A nanosheet of TaSnS4 (C2/m, no. 12) (thickness of 5 layers) was studied in rev-vdW-DF2, where its near-Fermi-level density of states (DOS, window half-width ≈ 0.2 eV) equals 0.392 states/eV per atom.
A substitutional Mn impurity at the Ta site in 6H-Ba4Ta2O9 (P6_3/m, no. 176) (site fraction 1/4) was studied in DFT-PBEsol, where its substitution energy equals 5.64 eV.
VIr3 (Pm-3m) was studied in optB86b-vdW, where its near-Fermi-level density of states (DOS, window half-width ≈ 0.4 eV) equals 0.677 states/eV per atom.
A neutral In monovacancy (site 4 of 4) in In4Ga3As7 (P1, no. 1) (periodic cell with 28 atoms) was studied in DFT-r2SCAN, where its average outward displacement of the defect's nearest neighbors equals -0.318 Å and its maximum displacement of a host atom from its unrelaxed position equals 0.351 Å.